DFT results

Crystal; Space group; Theory; Magnetic moment per atom [μB per atom]
Fe2Al3; I4/mmm; DFT-r2SCAN; 0.00
Mn5Pd6Al; Immm; DFT-r2SCAN; 0.00